Simulation summary

crystal	symmetry	case	functional	remark	result	expt.
HfFe4Al	F-43m	spins up-up-down-down	PBEsol	-	near-Fermi-level density of states (DOS, window half-width ≈ 0.2 eV) 1.601 states/eV per atom; largest local magnetic moment (spin contribution) 0.844 μB	-
orthorhombic MoW₃Nb	Fmm2	at a pressure of 8 GPa	PBEsol	-	near-Fermi-level density of states (DOS, window half-width ≈ 0.2 eV) 0.441 states/eV per atom	-
orthorhombic In₂Au₅Cu	Pmm2	ε_biax = +2% in the (010) plane	r2SCAN	doubtful: the k-mesh, or the interpolation on it, may be too coarse	near-Fermi-level density of states (DOS, window half-width ≈ 0.2 eV) 0.292 states/eV per atom	-
rhombohedral CuAgCl₆	R3̄	-	vdW-DF3-opt2	-	near-Fermi-level density of states (DOS, window half-width ≈ 0.2 eV) 1.006 states/eV per atom	-
rhombohedral Pt₃Mg₂Si	R3̄m	keeping the Mg₂Ni₃Si lattice	SCAN	-	near-Fermi-level density of states (DOS, window half-width ≈ 0.2 eV) 0.257 states/eV per atom	-
tetragonal Al₂Ag₅	I4/mmm	at a pressure of 7.5 GPa	PBEsol	-	near-Fermi-level density of states (DOS, window half-width ≈ 0.2 eV) 0.224 states/eV per atom	-
cubic BiIn₂	Fm3̄m	-	LDA	-	near-Fermi-level density of states (DOS, window half-width ≈ 0.2 eV) 0.750 states/eV per atom	-
A15 IrTi₃	-	+1% uniaxial strain parallel to [001]	OFR2	-	near-Fermi-level density of states (DOS, window half-width ≈ 0.2 eV) 1.335 states/eV per atom	-
cubic Ru₂Sc	Fd3̄m	-	r2SCAN	-	near-Fermi-level density of states (DOS, window half-width ≈ 0.2 eV) 0.982 states/eV per atom; Voigt–Reuss–Hill shear modulus 40.44 GPa; VRH Young's modulus 113.8 GPa; elastic stiffness c11 228.7 GPa; elastic stiffness c12 191.3 GPa; elastic stiffness c44 67.30 GPa	-
monoclinic Nb₄Sc	C2/m	-	r2SCAN	-	near-Fermi-level density of states (DOS, window half-width ≈ 0.2 eV) 1.249 states/eV per atom	-
Sr2Ti2Sb2OF2	I4/mmm	+2.25% biaxial strain in the (001) plane	PBEsol	-	near-Fermi-level density of states (DOS, window half-width ≈ 0.2 eV) 0.414 states/eV per atom; ΔE vs. the undeformed cell 9.133 meV atom⁻¹; avg. in-plane stress (+ = tension) 3.307 GPa	-
full-Heusler Co₂MnSi	-	ε_biax = +2.4% in the (001) plane	TM	-	near-Fermi-level density of states (DOS, window half-width ≈ 0.2 eV) 0.321 states/eV per atom; average Fermi velocity 4.893 10⁵ m/s; spin polarisation in the vicinity of the Fermi level 99.97 %; largest local magnetic moment (spin contribution) 2.991 μB; ΔE vs. the undeformed cell 13.31 meV atom⁻¹; avg. in-plane stress (+ = tension) 8.082 GPa	unstrained Co2MnSi (Heusler, Fm-3m): ordered moment = 3.57 μB (for Mn)